Calculated properties

Within VASP (PBE+U), Ga$_{33}$In$_{3}$N$_{36}$:Hg is found to have a barrier to hole capture of 0.316 eV and a radiative electron capture coefficient of 0.291 10⁻¹³ cm³/s.
tetragonal Ca$_{5}$Pd$_{2}$Tl in I4/mcm was studied in DFT (r2SCAN), where its formation energy equals -0.58 eV per atom.
orthorhombic Cs$_{2}$SbF$_{5}$ in Cmcm was studied in DFT (r2SCAN), where its density equals 4.70 g/cm³, its energy above competing phases equals -63 meV/atom and its cohesive energy equals 3.88 eV/atom.
Within DFT (r2SCAN), rhombohedral Ca$_{3}$N$_{2}$ in R-3c is found to have a volume of 18.1 Å³ per atom.
a crystal of GaAs grown at anion share 0.41 and a temperature of 950 °C, with beryllium doping of 10^19.21 per cm³ was studied in HSE (33% exact exchange) with charged-cell correction, where its acceptor level equals 0.0205 eV.
Within r2SCAN+rVV10, the tetragonal CaHI (001) surface in P4/nmm is found to have an ionization potential of 6.69 eV.
Within our DFT code (LDA, rigid bands), CN|Ge2|CN at +3% strain with 14.5×10¹² holes per cm² is found to have a Stark shift of the gap of -10 meV.
Within r2SCAN+rVV10, the point defect V$_{\mathrm{Cd}}^{×}$ in tetragonal MgCdSiSe$_{4}$ in I-4 is found to have a change of the net moment by a vacancy of 2 μB.
ullmannite-type PdSbSe was studied in r2SCAN+rVV10, where its density equals 7.94 g/cm³, its energy above competing phases equals -81 meV/atom, its cohesive energy equals 3.77 eV/atom and its states at Fermi level equals 0.41 per eV per atom. Experiment gives it a density of 8.09 g/cm³ (milotaite, calculated from X-ray cell).
Si: the Si(001) surface with 2 P and 4 H added, structure 3f3fe4 was studied in our DFT code (PBEsol), where its energy from the start equals 1.50 eV.
monoclinic CoNbO$_{4}$ in C2/m was studied in PET-MAD corrected by r2SCAN+U, by classical dynamics (remark: an upper limit), where its log10 of O's tracer diffusion coefficient (or its upper limit) at 1200 K with 2% of its sites empty, in dynamics under a potential corrected by DFT equals -8.33 cm²/s and its log ionic conductivity of O (or its upper limit) at 1200 K with 2% of its sites empty equals -2.80 log₁₀ of S/cm.
Within r2SCAN+rVV10, the scheelite-type SrWO$_{4}$ (101) surface is found to have a surface energy of 0.83 J/m².
Within our DFT code (r2SCAN), cubic GaN, doped with 10^15.2 cm⁻³ Mg, grown at 850 °C with anion share 0.9 and 10^−2 bar of hydrogen, annealed at 800 °C (remark: hydrogen from H2 or its compound with the anion, whichever gives it the lower chemical potential) is found to have a Fermi level at 300 K of 0.285 eV and an acceptor level of 0.127 eV.
the trigonal W$_{2}$CO$_{2}$ (0001) surface in P3m1 (another cut) was studied in DFT (r2SCAN), where its surface energy equals 0.04 J/m².
The point defect Li$_{\mathrm{Zn}}$ in monoclinic ZnPdCl$_{4}$ in C2/c was studied in the study of a defect (r2SCAN, against HSE06's band edges, with one trapped carrier's self-interaction removed), where its defect's formation energy in mid-gap, under the growth that favours it equals 0.75 eV.
Within hybrid DFT (HSE06), CsSrSb in P4/nmm is found to have a calculated band gap of 1.97 eV.
rhombohedral HgSiF$_{6}$ in R-3 was studied in DFT (r2SCAN), where its formation energy equals -2.74 eV per atom.
the orthorhombic CsNb$_{2}$S$_{4}$ (010) surface in Pmm2 was studied in DFT (r2SCAN), where its surface energy equals 0.30 J/m².
hexagonal LaPd$_{3}$Ga$_{2}$ in P6/mmm was studied in DFT (r2SCAN), where its formation energy equals -0.84 eV per atom.
Within r2SCAN+rVV10, orthorhombic KSnCl$_{3}$ in Cmc2$_{1}$ is found to have a hole self-trapping energy of 1.00 eV and a depth of the self-trapped hole's level of 2.38 eV.
Within DFT (r2SCAN), LiScS2 in R-3m is found to have a calculated least direct gap of 2.79 eV.
Within hybrid DFT (HSE06), cubic Cs$_{2}$TeI$_{6}$ in Fm-3m is found to have a calculated least direct gap of 2.13 eV.
Within RPBE, the (101) surface of MgNiGe in Pnma is found to have an energy of CH4's fragments side by side in RPBE of 0.50 eV.
Within DFT (r2SCAN), tetragonal Ta$_{2}$B in I4/mcm is found to have a density of 15.19 g/cm³, an energy above competing phases of 31 meV/atom, a cohesive energy of 7.95 eV/atom and a states at Fermi level of 0.44 per eV per atom. In experiments on Ta2B (I4/mcm), the density is 15.2 g/cm³ (tetragonal).